DFT results

Calculations on a (100)-oriented surface of BeHg3S4 [I-42m] (d_slab = 5.6 Å) with PET-OMat-S (machine-learned potential) yield a surface energy γ of 0.47 J m-2.
With PET-OMAD-S (machine-learned potential), we obtain for BaCuSn [P4/nmm] (remark: without LO-TO splitting) a maximum zone-center phonon frequency (no LO-TO splitting) of 152 1/cm.
With DFT-PBEsol, we obtain for a (001)-oriented surface of SrPd4Si2 [P42/mnm] (d_slab = 9.4 Å) (remark: doubtful) a DOS near EF (about ±0.2 eV) of 0.626 states/eV per atom.
With PET-OMat-S (machine-learned potential), we obtain for disodium chromate [I-42m] a Hill shear modulus of 7.01 GPa, a Young's modulus (Voigt–Reuss–Hill average) of 19.32 GPa, an elastic stiffness c11 of 36.72 GPa, an elastic stiffness c12 of 22.97 GPa, an elastic stiffness c13 of 22.83 GPa and an elastic stiffness c33 of 30.36 GPa.
With DFT (LDA), we obtain for neutral S on the Ge site in Y8Ge3PS4 [R-3m] (32-atom supercell, referenced to the pure elements) (remark: doubtful: it includes the strain energy of another functional's geometry) a ΔEf of -2.67 eV.
With DFT-PBEsol, we obtain for the (11-20) surface of CoPdCuSn [P3m1] (5.8 Å film) a net magnetic moment μ of 0.42 Bohr magnetons per atom.
With DFT-PBEsol, we obtain for the (010) surface of Cd4HgS3Te2 [Cm] (6.5 Å film) a surface energy γ of 0.33 J m-2.
Calculations on a (101)-oriented surface of NbAu4 [I4/mmm] (d_slab = 8.6 Å) with r²SCAN+SOC yield a DOS near EF (about ±0.2 eV) of 0.506 states/eV per atom.